First-principles data

Calculations on Lu₂YN₃ (Immm, no. 71) with r2SCAN meta-GGA yield a volume of 13.8 Å³ per atom.

With r2SCAN meta-GGA, we obtain for the (101) surface of LaBO3 (Pnma) (against: GaN) a semilocal ionisation energy of 5.86 eV and a semilocal electron affinity of 0.61 eV.

With r2SCAN meta-GGA, we obtain for Mn₁₆Ni₄₇B (I4/mmm, no. 139) a volume of 11.1 Å³ per atom.

Calculations on ErCuGe (P6₃mc, no. 186) with r2SCAN meta-GGA (remark: 4f moments left out) yield a net moment of 0.00 μB per atom.

Calculations on RbSr₂GdSn₁₂O₁₆ (P1, no. 1) with HSE06 hybrid DFT yield a calculated band gap of 2.18 eV.

With r2SCAN meta-GGA, we obtain for aluminium tantalate (P3₁21, no. 152) a shear modulus of 15 GPa and a Young's modulus of 23 GPa.

With the study of doping limits (r2SCAN+rVV10, against HSE06's band edges), we obtain for BiSbSe₃ (P2₁/c, no. 14) a n-type doping limit below the conduction-band bottom of 0.07 eV.

With r2SCAN+U+rVV10, we obtain for copper(II) gallate (012) (P2₁/m, no. 11) a surface energy of 1.75 J/m².